Q: What does r2SCAN + T-matrix and Boltzmann transport give for a Zn_C center in 4H-carborundum (P6_3mc) (polytype 4H, site C(h), charge state 0, 2 unpaired e⁻, defect conc. 1E20/cm³) (remark: this method missed its lab check; leaves out scattering by the defect's spin or reorientation; may not be converged in the phonon mesh)?
A: The lattice thermal conductivity perpendicular to the c axis at 300 K is 132 W/m·K and the phonon thermal conductivity parallel to the c-axis at T = 300 K is 120 W/m·K.

Q: What does r2SCAN meta-GGA give for the N_O defect in a-In-Zn-O (In/Zn = 2/1) (at an O position whose bonds to In were 2.07, 2.15, 2.23 and 2.52 Å long before the defect was created) (remark: a learned potential made the glass; not checked against measurements, and a related check on crystals missed; one site in one model)?
A: The (1+/1-) thermodynamic transition level above the valence band edge is 0.91 eV.